DFT results

[RPBE//r²SCAN+rVV10] clean TiN(100) surface, (dimethylamino)dimethyl(3,3,3-trifluoropropyl)silane adsorbed, 1.16 nm² of surface per supercell (remark: not checked against measurements): molecular adsorption energy (negative if bound) = 0.89 eV
[transition-state theory on rev-vdW-DF2//r²SCAN+rVV10] amorphous SiO2 with 4.1×10¹⁴ OH/cm², reaction O-[C3H9Si]* + CoCp(CO)2 → O-Co(CO)2* + [C3H9Si]C5H5 (CoCp(CO)2 = dicarbonyl(cyclopentadienyl)cobalt) at a full inhibitor layer of (dimethylamino)trimethylsilane (bound by SiMe3(NMe2) + H* → SiC3H9* + C2H7N; 2.8 per nm²), less one molecule per cell,, 1.45 nm² slab cell, gas phase at 10 Pa (remark: not checked against measurements; from a constrained structure, not a true saddle; one patch of a glass that a learned potential made; the final products' energy is unknown; the slab has a lower form; with estimated vibrations): log₁₀ of the net reaction rate per surface site (s⁻¹) at 150 °C, side reactions ignored = -43.4, log₁₀ of the net reaction rate per surface site (s⁻¹) at 250 °C, side reactions ignored = -35.2, log₁₀ of the net reaction rate per surface site (s⁻¹) at 350 °C, side reactions ignored = -29.6
[r²SCAN+rVV10] amorphous HfO2 with 6.7×10¹⁴ OH/cm², trimethylgallium adsorbed on a full inhibitor layer of (dimethylamino)trimethylsilane (bound by SiMe3(NMe2) + H* → SiC3H9* + C2H7N; 2.5 per nm²), 1.19 nm² of surface per supercell (remark: not checked against measurements; one patch of a glass that a learned potential made): molecular adsorption energy (negative if bound) = -0.80 eV
[r²SCAN+rVV10] Cu (100), bare, tricarbonyl(trimethylenemethane)ruthenium adsorbed, 1.01 nm² of surface per supercell (remark: the adsorbed molecule has a nearly broken bond): molecular adsorption energy (negative if bound) = -2.06 eV
[optB88-vdW//r²SCAN+rVV10] W (110), bare, reaction Mo(MeCp)(CO)2(NO) → O* + C8H7MoNO2* (Mo(MeCp)(CO)2(NO) = dicarbonyl(methylcyclopentadienyl)(nitrosyl)molybdenum) at a full inhibitor layer of butanethiol (bound by BuSH → C4H9S* + ½ H2; 6.1 per nm²), less one molecule per cell,, 1.48 nm² of surface per supercell (remark: not checked against measurements; a spectator ligand has slipped on or left its metal; the inhibitors move aside, over an unknown barrier; the reference layer relaxed to a lower form): ΔE_rxn (separated reactants → adsorbed products) = -2.18 eV
[optB88-vdW//r²SCAN+rVV10] Ru (0001), bare, reaction Al(iBu)3 → Al(iBu)2* + iBu* (Al(iBu)3 = triisobutylaluminium) at a full inhibitor layer of aniline (bound by aniline → C6H6N* + ½ H2; 1.9 per nm²), 1.57 nm² of surface per supercell (remark: not checked against measurements; an unconfirmed saddle): transition-state level, with the zero of energy at the separated reactants = -0.46 eV, barrier height measured from the adsorbed state = 1.53 eV